DFT results

According to RPBE+D3, a sheet of Ge2 P3 Si1 in No. 8 (thickness of 2 layers) has a CBM depth below vacuum of 3.98 eV.

According to LDA, the (10-10) surface of wurtzite AlN in P63mc (5.4 Å film) has a CBM depth below vacuum of 3.36 eV. In experiments on AlN (P63mc), the electron affinity is 1.9 eV.

At the revPBE level, the (110) surface of rock-salt PbTe in Fm-3m (13.6 Å film) shows a CBM depth below vacuum of 3.87 eV. Experimentally, PbTe (Fm-3m) has an electron affinity of 4.7 eV.

According to PBE+D3(BJ), the (10-10) surface of Cu2InAlO4 in P-3m1 (5.3 Å film) has a CBM depth below vacuum of 4.23 eV.